{"formula": "amorphous HfO2 with 6.7 OH per nm²", "case": "inhibitor layer of (3-aminopropyl)triethoxysilane (bound by APTES + H* → SiC7H18NO2* + C2H6O), 1.19 nm² cell", "xc": "ωB97M-V//r2SCAN+rVV10", "remark": "r2SCAN+rVV10 missed its lab check on layers' densities and losses; one patch of a glass that a learned potential made", "reaction energy per added molecule (from 0 to 0.8 per nm²) [eV]": -1.96}